Calculated properties

Cu2HgS4Sn (I-42m, #121) was studied in r2SCAN (remark: without LO-TO splitting), where its maximum zone-center phonon frequency (no LO-TO splitting) equals 343 cm⁻¹.
Within PBEsol, Al3NP2 (P3m1, #156) (remark: without LO-TO splitting) is found to have a maximum zone-center phonon frequency (no LO-TO splitting) of 666 cm⁻¹.
Within SevenNet-l3i5 (machine-learned potential), ordered Ge0.1Sn0.9 (R3m, #160) (+1.5% biaxial strain parallel to (0001)) (remark: without LO-TO splitting) is found to have a maximum zone-center phonon frequency (no LO-TO splitting) of 191 cm⁻¹.
IrO4Ru (Cmmm, #65) was studied in PBEsol (remark: without LO-TO splitting), where its maximum zone-center phonon frequency (no LO-TO splitting) equals 717 cm⁻¹.
alpha-BiFeO3 (+2% biaxial strain parallel to (10-10)) was studied in r2SCAN (remark: without LO-TO splitting), where its maximum zone-center phonon frequency (no LO-TO splitting) equals 627 cm⁻¹. In experiments on unstrained BiFeO3 (R3c), the highest zone-centre phonon is 598.84 cm⁻¹ (E mode, highest Raman-active mode).
Within PBEsol, Nb2O5 (Fdd2) (remark: without LO-TO splitting) is found to have a maximum zone-center phonon frequency (no LO-TO splitting) of 988 cm⁻¹. In the lab, Nb2O5 (H, P2/m) shows a highest zone-centre phonon of 995 cm⁻¹ (298 K).
ordered In0.5Ga0.5S (R3m, #160) was studied in LDA (remark: without LO-TO splitting), where its maximum zone-center phonon frequency (no LO-TO splitting) equals 334 cm⁻¹.
AlCdRh2 (Fm-3m, #225) was studied in HISS (remark: without LO-TO splitting), where its maximum zone-center phonon frequency (no LO-TO splitting) equals 253 cm⁻¹.